TiSi [P4/mmm, no. 123], in the unit cell of TiAl | HSE06 | mean Fermi velocity: 5.378 10⁵ m/s | elastic constant C11: 211.5 GPa | elastic constant C12: 2.42 GPa | elastic constant C13: 47.26 GPa | elastic constant C33: 174.3 GPa | elastic constant C44: 33.93 GPa
FeAu [P4/mmm, no. 123] | GAM (remark: doubtful) | mean Fermi velocity: 3.677 10⁵ m/s
HfPd [P4/nmm], +1.5% biaxial strain in the (110) plane | v2-sregTM (remark: doubtful) | mean Fermi velocity: 2.451 10⁵ m/s
InBi [P4/mmm, no. 123], at 4 GPa | TASK (remark: doubtful) | mean Fermi velocity: 9.983 10⁵ m/s
PuGe3 [Pm-3m] | r2SCAN (remark: not the ground state) | mean Fermi velocity: 3.694 10⁵ m/s | spin polarisation near the Fermi level: 39.28 % | largest spin moment on one atom: 4.804 μB
PdS [P63/mmc, no. 194] | AM05 (remark: doubtful) | mean Fermi velocity: 3.573 10⁵ m/s
Ni2AuZn [I4/mmm, no. 139], biaxial ε_∥ = -2.25%, (001) plane | PBEsol | mean Fermi velocity: 3.081 10⁵ m/s | energy relative to the unstrained cell: 4.757 meV/atom | mean in-plane stress, positive in tension: -2.790 GPa
MgLi3 [Pm-3m, no. 221], in the unit cell of MgGa3 | PBEsol (remark: doubtful) | mean Fermi velocity: 7.593 10⁵ m/s
Rh [Im-3m] | LDA | mean Fermi velocity: 3.183 10⁵ m/s | spin polarisation near the Fermi level: -23.69 %
NbS [P63/mmc, no. 194], wurtzite input cell | LDA (VWN) | mean Fermi velocity: 3.610 10⁵ m/s
RuIr3 [Pm-3m], on the lattice of FeIr3 | PBEsol (remark: doubtful) | mean Fermi velocity: 7.146 10⁵ m/s
NaGaTe2 [R-3m, no. 166], in the unit cell of NaScTe2 | PBEsol | mean Fermi velocity: 3.690 10⁵ m/s
B2 LaP | N12 (remark: doubtful) | mean Fermi velocity: 3.232 10⁵ m/s
TaW2Ag [Fm-3m, no. 225] | PBEsol (remark: doubtful) | mean Fermi velocity: 2.399 10⁵ m/s
AlAg [Pmma, no. 51] | HISS (remark: doubtful) | mean Fermi velocity: 9.360 10⁵ m/s
EuPt [Cmcm, no. 63] | PBEsol | mean Fermi velocity: 0.529 10⁵ m/s | spin polarisation near the Fermi level: 94.55 % | largest spin moment on one atom: 6.462 μB
Ni3Ga [I4/mmm], +0.75% uniaxial strain along [110] | SOGGA11 | mean Fermi velocity: 1.568 10⁵ m/s | energy relative to the unstrained cell: 0.084 meV/atom | uniaxial stress, positive in tension: 0.844 GPa
HfZrN2 [P-6m2, no. 187], P3m1 starting geometry | PBEsol (remark: doubtful) | mean Fermi velocity: 4.799 10⁵ m/s
ZrPo [P63/mmc, no. 194], under uniaxial strain of +1.5% in the [1-100] direction, other dimensions fixed | LDA (remark: doubtful) | mean Fermi velocity: 3.119 10⁵ m/s
LuZrSi2 [Amm2] | HSEsol | mean Fermi velocity: 5.310 10⁵ m/s
L12 Ni3Sn, biaxial ε_∥ = +1%, (001) plane | PBEsol+SOC | mean Fermi velocity: 1.445 10⁵ m/s
Hf2Sn [I4/mmm, no. 139] | r2SCAN | mean Fermi velocity: 3.540 10⁵ m/s
WC [P63/mmc, no. 194] | LDA (remark: doubtful) | mean Fermi velocity: 3.660 10⁵ m/s
Ru2CuAl [P2/m, no. 10] | r2SCAN (remark: doubtful) | mean Fermi velocity: 2.995 10⁵ m/s
rock-salt CdSe, under +3.6% shear between [110] and [001] | MS-B86bl | mean Fermi velocity: 3.571 10⁵ m/s | energy relative to the unstrained cell: 2.575 meV/atom | shear stress: 0.993 GPa
Ti3Sn [Pm-3m, no. 221], biaxial ε_∥ = +1.6%, (001) plane | LDA | mean Fermi velocity: 1.987 10⁵ m/s | energy relative to the unstrained cell: 0.118 meV/atom | mean in-plane stress, positive in tension: 0.239 GPa
CaIn2Bi [P4/mmm, no. 123] | PBEsol (remark: doubtful) | mean Fermi velocity: 7.484 10⁵ m/s
Fe2MnPd [Fm-3m, no. 225] | PBEsol | mean Fermi velocity: 1.816 10⁵ m/s | largest spin moment on one atom: 2.683 μB
Hf2GaC [R3m, no. 160], at 6 GPa | PBEsol | mean Fermi velocity: 5.768 10⁵ m/s
L12 Ni3Pt | BLYP (remark: doubtful) | mean Fermi velocity: 2.403 10⁵ m/s
AgCu [P4/mmm, no. 123], uniaxial [100] strain of -2% | HSE06 (remark: doubtful) | mean Fermi velocity: 14.96 10⁵ m/s
Zn2AuAl [P4/mmm, no. 123], in the unit cell of Ag2AuAl | r2SCAN (remark: doubtful) | mean Fermi velocity: 11.49 10⁵ m/s